LaRh2IrGa4 (R-3m, No. 166); r²SCAN; mean ε2 over 800–2500 nm (interband only, no Drude term): 25
SrZnSi (P63/mmc, No. 194); r²SCAN; mean ε2 over 800–2500 nm (interband only, no Drude term): 7.8
Pd6Ge2Si (P-62m); r²SCAN; mean ε2 over 800–2500 nm (interband only, no Drude term): 20
Lu2AlSi2 (Immm); r²SCAN; mean ε2 over 800–2500 nm (interband only, no Drude term): 17
CaLaPd5Sn2 (P4/mmm); r²SCAN; mean ε2 over 800–2500 nm (interband only, no Drude term): 27
Mg2NiSn (P63/mmc, No. 194); r²SCAN; mean ε2 over 800–2500 nm (interband only, no Drude term): 16
Pd6Sn2Ge (P-62m, No. 189); r²SCAN; mean ε2 over 800–2500 nm (interband only, no Drude term): 19
HfWMn2 (P4/mmm); r²SCAN; mean ε2 over 800–2500 nm (interband only, no Drude term): 16
Ba2Cu4SnSb3 (P-4m2, No. 115); r²SCAN; mean ε2 over 800–2500 nm (interband only, no Drude term): 24
Ca3Ge2Si2 (Immm); r²SCAN; mean ε2 over 800–2500 nm (interband only, no Drude term): 17
MgNiPt2 (Cmmm, No. 65); r²SCAN; mean ε2 over 800–2500 nm (interband only, no Drude term): 37
TiFeRhPt (I-4m2, No. 119); r²SCAN; mean ε2 over 800–2500 nm (interband only, no Drude term): 23